Pd9AgBi2 [P4/mmm, #123] by r2SCAN => B0 147 GPa
Sr2CaPd [Pnma, #62] by r2SCAN => B0 23 GPa
TiCoNiGe [I-4m2, #119] by r2SCAN => B0 186 GPa
Tm3Ru2Ge3 [Cmcm, #63] by r2SCAN => B0 117 GPa
Sc4Rh5Ga [P4/mmm, #123] by r2SCAN => B0 160 GPa
Tl2(IO3)3 [P-1, #2] by r2SCAN => B0 30 GPa
La2TiIr3Si4 [P-4m2, #115] by r2SCAN => B0 153 GPa
Ni2Mn3V(PO4)6 [P1, #1] by r²SCAN+U => B0 145 GPa